| Crystal | Space group | Case | Functional | Result |
|---|---|---|---|---|
| Cs2K2HgAs2 | R-3m | neutral Cs vacancy, 28-atom cell | HLE17 | largest spin moment on one atom 0.073 μB |
| AgSeO3 | P21/m | sheet, 1 layer | HSE03 | work function 6.12 eV |